DFT results

We ran transition-state theory on rev-vdW-DF2//r²SCAN+rVV10 (no better than guessing on published processes) on the initial uptake of bis(1-dimethylamino-2-propoxo)copper with no inhibitor on bare Ru(0001) as against amorphous SiO2 with 4.1 × 10¹⁴ OH/cm² (P_prec = 10 Pa) (remark: this method missed its lab check on sticking probabilities; first steps on ideal surfaces, not a film's selectivity; one patch of a glass that a learned potential made; the slab has a lower form; this approach missed its lab check on selectivity; uptake on Ru(0001) may be too high) and found that its lg of the substrate-to-substrate uptake rate ratio, Ru(0001) divided by SiO2, T = 150 °C is 0.0, its lg of the substrate-to-substrate uptake rate ratio, Ru(0001) divided by SiO2, T = 250 °C is 0.0 and its lg of the substrate-to-substrate uptake rate ratio, Ru(0001) divided by SiO2, T = 350 °C is 0.0.